Calculated properties

Formula	Space group	Case	Method	Mean density of states in a window of roughly ±0.2 eV centred on EF [states/eV per atom]
tetragonal Pd4Se	P-42_1c, #114	-	SCAN+rVV10	0.436
tetragonal Cd2SnSiBi4	I-4, #82	-	TASK	0.019
Rh4TiAl5	P4/mmm	on the lattice of Rh4CuAl5	GGA-PBEsol	0.307
YPdZn4	R3m	-	WC	0.527